Compound, Symmetry, System, Method, Result
Co2 Si3, P63/mmc, -, G0W0 from r2SCAN, G0W0 quasiparticle lifetime of electrons 2 eV above the Fermi level 7.0 fs; G0W0 electron inelastic mean free path at 2 eV 5.4 nm; G0W0 electron inelastic mean free path at 5 eV 1.71 nm; τ_h at 2 eV (G₀W₀) 3.7 fs; inelastic scattering length of holes at 2 eV in the G0W0 approximation 0.6 nm
Se3 Si1 Y4, I4/mmm, -, G0W0 from r2SCAN, G0W0 quasiparticle lifetime of electrons 2 eV above the Fermi level 5.7 fs; G0W0 electron inelastic mean free path at 2 eV 2.9 nm; G0W0 electron inelastic mean free path at 5 eV 0.9 nm; τ_h at 2 eV (G₀W₀) 8.3 fs; inelastic scattering length of holes at 2 eV in the G0W0 approximation 2.3 nm
Ge1 Pt2 Y1, Pnma, -, G0W0 from r2SCAN, G0W0 quasiparticle lifetime of electrons 2 eV above the Fermi level 10.3 fs; G0W0 electron inelastic mean free path at 2 eV 2.5 nm; G0W0 electron inelastic mean free path at 5 eV 0.7 nm; τ_h at 2 eV (G₀W₀) 9.6 fs; inelastic scattering length of holes at 2 eV in the G0W0 approximation 1.7 nm
Sb3 Se1 Th2, P4mm, -, G0W0 from r2SCAN, G0W0 quasiparticle lifetime of electrons 2 eV above the Fermi level 13.1 fs; G0W0 electron inelastic mean free path at 2 eV 1.0 nm; G0W0 electron inelastic mean free path at 5 eV 0.5 nm; τ_h at 2 eV (G₀W₀) 13.4 fs; inelastic scattering length of holes at 2 eV in the G0W0 approximation 4.1 nm
Mg1 Pd2, Pnma, -, G0W0 from r2SCAN, G0W0 quasiparticle lifetime of electrons 2 eV above the Fermi level 9.6 fs; G0W0 electron inelastic mean free path at 2 eV 8.7 nm; G0W0 electron inelastic mean free path at 5 eV 1.71 nm; τ_h at 2 eV (G₀W₀) 4.7 fs; inelastic scattering length of holes at 2 eV in the G0W0 approximation 0.8 nm
Au2 Pt3, R-3m, -, G0W0 from r2SCAN, G0W0 quasiparticle lifetime of electrons 2 eV above the Fermi level 7.9 fs; G0W0 electron inelastic mean free path at 2 eV 10.2 nm; G0W0 electron inelastic mean free path at 5 eV 2.96 nm; τ_h at 2 eV (G₀W₀) 2.9 fs; inelastic scattering length of holes at 2 eV in the G0W0 approximation 1.1 nm
Co2 Pb1 Zr2, Cmmm, -, G0W0 from r2SCAN, G0W0 quasiparticle lifetime of electrons 2 eV above the Fermi level 6.5 fs; G0W0 electron inelastic mean free path at 2 eV 1.37 nm; G0W0 electron inelastic mean free path at 5 eV 0.7 nm; τ_h at 2 eV (G₀W₀) 4.9 fs; inelastic scattering length of holes at 2 eV in the G0W0 approximation 0.7 nm
YAuAl2, Cmcm, start: r²SCAN, G0W0 from r2SCAN, G0W0 quasiparticle lifetime of electrons 2 eV above the Fermi level 7.1 fs; G0W0 electron inelastic mean free path at 2 eV 3.1 nm; τ_h at 2 eV (G₀W₀) 8.2 fs; inelastic scattering length of holes at 2 eV in the G0W0 approximation 3.9 nm; G0W0 electron inelastic mean free path at 5 eV 0.8 nm
Ga1 In3 Rh4, P4/mmm, -, G0W0 from r2SCAN, G0W0 quasiparticle lifetime of electrons 2 eV above the Fermi level 7.9 fs; G0W0 electron inelastic mean free path at 2 eV 7.3 nm; G0W0 electron inelastic mean free path at 5 eV 2.85 nm; τ_h at 2 eV (G₀W₀) 6.1 fs; inelastic scattering length of holes at 2 eV in the G0W0 approximation 1.5 nm
Zr3Cu4Si2, P-62m, -, G0W0 from r2SCAN, G0W0 quasiparticle lifetime of electrons 2 eV above the Fermi level 5.9 fs; G0W0 electron inelastic mean free path at 2 eV 1.4 nm; G0W0 electron inelastic mean free path at 5 eV 0.6 nm; τ_h at 2 eV (G₀W₀) 8.6 fs; inelastic scattering length of holes at 2 eV in the G0W0 approximation 2.0 nm
Ge1 Zr1, Pm-3m, -, G0W0 from r2SCAN, G0W0 quasiparticle lifetime of electrons 2 eV above the Fermi level 3.9 fs; G0W0 electron inelastic mean free path at 2 eV 2.2 nm; G0W0 electron inelastic mean free path at 5 eV 0.7 nm; τ_h at 2 eV (G₀W₀) 3.4 fs; inelastic scattering length of holes at 2 eV in the G0W0 approximation 2.3 nm
Sb1 Sn5 Te4, I4/m, start: r²SCAN, G0W0 from r2SCAN, G0W0 quasiparticle lifetime of electrons 2 eV above the Fermi level 15.0 fs; G0W0 electron inelastic mean free path at 2 eV 17.5 nm; τ_h at 2 eV (G₀W₀) 10.7 fs; inelastic scattering length of holes at 2 eV in the G0W0 approximation 7.1 nm; G0W0 electron inelastic mean free path at 5 eV 2.3 nm
Nb3 Si2, P4/mbm, -, G0W0 from r2SCAN, G0W0 quasiparticle lifetime of electrons 2 eV above the Fermi level 8.0 fs; G0W0 electron inelastic mean free path at 2 eV 2.6 nm; G0W0 electron inelastic mean free path at 5 eV 0.7 nm; τ_h at 2 eV (G₀W₀) 8.7 fs; inelastic scattering length of holes at 2 eV in the G0W0 approximation 2.2 nm
LuNiSi2, Cmcm, -, G0W0 from r2SCAN, G0W0 quasiparticle lifetime of electrons 2 eV above the Fermi level 15.5 fs; G0W0 electron inelastic mean free path at 2 eV 8.1 nm; G0W0 electron inelastic mean free path at 5 eV 1.5 nm; τ_h at 2 eV (G₀W₀) 9.4 fs; inelastic scattering length of holes at 2 eV in the G0W0 approximation 2.59 nm
Sc2HfSe4, Cmmm, -, G0W0 from r2SCAN, G0W0 quasiparticle lifetime of electrons 2 eV above the Fermi level 2.0 fs; G0W0 electron inelastic mean free path at 2 eV 0.5 nm; G0W0 electron inelastic mean free path at 5 eV 0.7 nm; τ_h at 2 eV (G₀W₀) 24.0 fs; inelastic scattering length of holes at 2 eV in the G0W0 approximation 7.6 nm
Ba1 In1, Cmcm, -, G0W0 from r2SCAN, G0W0 quasiparticle lifetime of electrons 2 eV above the Fermi level 6.71 fs; G0W0 electron inelastic mean free path at 2 eV 2.2 nm; G0W0 electron inelastic mean free path at 5 eV 0.6 nm; τ_h at 2 eV (G₀W₀) 3.3 fs; inelastic scattering length of holes at 2 eV in the G0W0 approximation 1.3 nm